First-principles data

clean Rh(111) surface, F atom (bonded to C; one of 3 alike) of intact adsorbed CF3, adsorbate coverage of 1.01 per nm² / PBEsol ΔSCF on r²SCAN+rVV10 geometries (remark: its lab check passed, but had no case like this) / fluorine 1s electron binding energy below the Fermi level after calibration against a single experimental peak: 685.68 eV
polar Pca2₁ ZrO2 with cation-site Gd and anion-site F fractions of 6.25% and 3.12% respectively, zero pressure, single Zr30Gd2O62F2 SQS realization, uniform (no nucleation or domain walls) switching via Pbcm with through-plane O displacement past the cations / HSE06 on r²SCAN+rVV10 geometries (remark: not checked against measurements) / transition-state energy for polarization switching, relative to the initial polar state: 166.9 meV per formula unit